MS-B86bl gives the neutral titanium vacancy (site 2 of 5) in Ti5V3C4 (Cm) (36-atom cell, chemical potentials of the pure elements) (remark: doubtful: it includes the strain energy of another functional's geometry) an energy of formation of 5.07 eV.
r²SCAN+rVV10 predicts that the neutral oxygen vacancy in Ti5Si3O (P63/mcm) (36-atom cell, chemical potentials of the pure elements) has an energy of formation of 5.12 eV.
optPBE-vdW predicts that a neutral Au vacancy (10-fold site) in Au2Al (Cmc21) (36-atom cell, Al-rich) (remark: doubtful: it includes the strain energy of another functional's geometry) has an energy of formation of -0.10 eV.
MACE-MPA-0 (machine-learned potential) gives the neutral iron vacancy (site 5 of 6) in Fe13Ga9 (C2/m) (44-atom supercell, Fe-rich conditions) an energy of formation of 0.55 eV.
r²SCAN gives the neutral strontium vacancy (8-fold site) in Sr2ZnIn2 (C2/m) (30-atom cell, chemical potentials of the pure elements) an energy of formation of 2.30 eV.
LDA gives the neutral germanium vacancy (next to 3 C) in Ge3Si5C6 (Cm) (42-atom cell, chemical potentials of the pure elements) (remark: doubtful: it includes the strain energy of another functional's geometry) an energy of formation of 2.66 eV.
r²SCAN+D3(BJ) gives a neutral Te interstitial in Hf2TaSe3Te3 (P3m1) (36-atom cell, from the pure elements) (remark: doubtful: a reported test of magnetic order or of stability may not show what is said of it) an energy of formation of 1.76 eV.
PBEsol gives a neutral rhodium antisite on the indium site (site 3 of 3) in Ca2RhIn8 (P4/mmm) (33-atom cell, chemical potentials of the pure elements) an energy of formation of 0.81 eV.